Computed values

1. underdense amorphous InGaZnO4 of density 4.75 g/cm³, O atom (bonded to 1 In and 2 Ga; 3.76 Å from the defect) at an O vacancy (charge +2; the missing O was bonded to 1 In, 1 Ga and 1 Zn; nearest metals Zn at 2.0 Å, In at 2.3 Å, Ga at 2.9 Å, Zn at 3.2 Å and Ga at 3.3 Å): r2SCAN meta-GGA (remark: such values missed their lab check; a learned potential made the glass) NQCC C_Q for ¹⁷O 4.39 MHz, electric-field-gradient (EFG) asymmetry η 0.30
2. SiOCH model surface of methylated a-SiO2 (2.8 Si-CH3/nm², 1.4 OH/nm²), reaction [C5H7O2]* + MoO2Cl2 → Cl* + [C5H7O2]MoO2Cl* at a full inhibitor layer of acetylacetone (enol) (bound by Hacac + OH* → C5H7O2* + H2O; 0.7 per nm²), 1.45 nm² cell: HSE06-D3(BJ)//r2SCAN+rVV10 (remark: not checked against measurements; from a constrained structure, not a true saddle; one patch of a glass that a learned potential made; the slab may have a lower form) ETS relative to the separated reactants 1.56 eV, activation barrier from the adsorbed state 2.23 eV
3. amorphous In-Ga-Zn oxide (In:Ga:Zn = 5:1:6), In atom (bonded to 4 O at 1.99 to 2.09 Å), defect-free, quenched sample 3: LAK on r2SCAN geometries (remark: such values missed their lab check, which had only other elements; a learned potential made the glass) ¹¹⁵In nuclear quadrupole coupling constant (C_Q) 323 MHz
4. Si(111) whose top-layer Si atoms each carry one H, etch step (*Si)GeI3 + H(g) → *Si• + GeHI3(g) (H• breaking the last Ge-Si back bond, from the Ge side), 1.15 nm² cell: transition-state theory on r2SCAN+rVV10 (remark: this method missed its lab check on barriers; semilocal DFT tends to lower or remove radicals' barriers) log10 of the gas-surface reaction rate per open site in s⁻¹ at 1 Torr and 25 °C, gas phase as the initial state 3.3, log10 of the gas-surface reaction rate per open site in s⁻¹ at 1 Torr and 250 °C, gas phase as the initial state 4.2, log10 of the gas-surface reaction rate per open site in s⁻¹ at 1 Torr and 600 °C, gas phase as the initial state 4.7
5. bare W(110) slab, Mo(CO)6 adsorbed on a full inhibitor layer of CF3COOH (bound by CF3COOH → C2OF3* + O* + ½ H2; 3.4 per nm²), less one molecule per cell,, 1.48 nm² cell: transition-state theory on rev-vdW-DF2//r2SCAN+rVV10 (remark: not checked against measurements; the adsorbed precursor has a lower state, perhaps behind a barrier; with estimated vibrations) Arrhenius activation energy for molecular desorption (250 °C) 1.06 eV, log10[k_des,mol (s⁻¹)] at 150 °C 6.9, log10[k_des,mol (s⁻¹)] at 250 °C 9.3, log10[k_des,mol (s⁻¹)] at 350 °C 10.9
6. gas-phase electron-impact dissociative ionization SnBr + e⁻ → Br⁺ + Sn + 2e⁻: B2GP-PLYP-D3(BJ)//ωB97X-D3(BJ) (remark: not checked against measurements; an atom's spin-orbit lowering may be too small) thermochemical threshold Eth(0 K) 15.05 eV
7. Pb interstitial in a-Al2O3, Fermi level at mid-gap: PBEsol on r2SCAN geometries (remark: not checked against measurements; a learned potential made the glass; this method may prefer other sites) equilibrium charge state 2 e
8. a-In–Ga–Zn–O with cation ratio In:Ga:Zn = 1:3:2, Zn atom (bonded to 4 O; to 5 O without the defect; 2.31 Å from the defect) at an O vacancy holding one H (charge +1; as H on metal; the missing O was bonded to 1 In, 1 Ga and 2 Zn; nearest metals Ga at 1.7 Å, Zn at 2.1 Å, Zn at 2.3 Å, In at 2.8 Å and Ga at 3.5 Å): r2SCAN meta-GGA (remark: not checked against measurements; a learned potential made the glass; without the cell's charged background, about 0.2 eV higher per unit of positive charge; with the core hole its sign may differ) initial-state Zn 1s core-level binding energy shift relative to the Zn average in the defect-free film 0.57 eV, initial-state Zn 1s core-level binding energy shift relative to the same atom in the defect-free structure 0.66 eV
9. single calcium adatom on suspended monolayer TaS2 (1H polytype) without defects, where it lands: rev-vdW-DF2 q_Bader(Ca) 1.46 e, μ_Ca (Hirshfeld) 0.00 μB, M_tot 0 μB, nearest-neighbour Ca–S distance 2.57 angstrom
10. WSi2 in I4/mmm, #139, free-standing wire, 0.63 nm across and running along [001],, 18 atoms per repeat, as W6Si12: RPBE on rescaled r2SCAN geometries (remark: not checked against measurements) excess energy with respect to bulk at 0 K 1.156 eV atom⁻¹, (E − E_bulk)/A at 0 K (A the nominal surface area) 2.12 J m-2
11. gaseous NiI2⁺, doublet, rearranged, cation of: nickel diiodide: ωB97X-D3(BJ) (remark: the ion may have a lower form) harm. freq. (mode 1/3, ascending) 124 cm⁻¹, harm. freq. (mode 2/3, ascending) 180 cm⁻¹, harm. freq. (mode 3/3, ascending) 249 cm⁻¹
12. bare Mo(110) slab, reaction MoO2Cl2 → MoOCl* + O* + Cl* (in which further bonds part too), 1.12 nm² cell: rev-vdW-DF2//r2SCAN+rVV10 (remark: not checked against measurements; other bonds change too) adsorbed-product state energy with respect to the isolated reactants -5.57 eV